Simulation summary

ordered AlP0.6As0.4 (space group R3m) was studied in vdW-DF-C09, where its formation energy equals -0.5 eV per atom.
WV3O8 (space group Pmmm) was studied in rSCAN (remark: doubtful: it includes the strain energy of another functional's geometry), where its formation energy equals -2.5 eV per atom.
ordered Zr0.5Ti0.5N (space group P4/mmm) was studied in DFT-PBE, where its formation energy equals -1.7 eV per atom.
Within MACE-MPA-0 (machine-learned potential), AgTaO3 (space group R3c) is found to have a formation energy of -2.2 eV per atom.
Within DFT-PBEsol, ordered In0.5Ga0.25Al0.25As (space group Pmm2) is found to have a formation energy of -0.3 eV per atom.
W5Re12Mn12 (space group R3m) was studied in DFT-PBE, where its formation energy equals 0.1 eV per atom.
zinc-blende BeO was studied in DFT-PBEsol, where its formation energy equals -2.8 eV per atom. As measured, BeO (hexagonal, P63mc) has a formation enthalpy of -610.9 kJ/mol (293 K).
Pt2TaSi (space group Pmc2_1) was studied in r²SCAN+SOC (remark: doubtful: it includes the strain energy of another functional's geometry), where its formation energy equals -0.6 eV per atom.
VIrSn (space group P2_1/c) was studied in DFT-PBE, where its formation energy equals -0.1 eV per atom.
Within DFT-r2SCAN, LaBiAl2O6 (space group P4_2/mcm) is found to have a formation energy of -3.0 eV per atom.
Sc2RuAlO6 (space group I4/m) was studied in DFT-PBE, where its formation energy equals -2.3 eV per atom.
CoMnNi (space group P3m1) was studied in DFT-PBEsol (remark: doubtful), where its formation energy equals 0.0 eV per atom.
Within DFT-PBEsol, In4Br7 (space group R-3m) is found to have a formation energy of -0.8 eV per atom.
Within DFT (LDA), PdFe (space group Pm-3m) (remark: not the ground state) is found to have a formation energy of 0.2 eV per atom.
Cs2ZnS2O6 (space group R-3m) was studied in MACE-MPA-0+D3(BJ) (machine-learned potential), where its formation energy equals -1.8 eV per atom.
Ta5NbC3N3 (space group Imm2) was studied in DFT-PBE (remark: doubtful: it includes the strain energy of another functional's geometry), where its formation energy equals -0.8 eV per atom.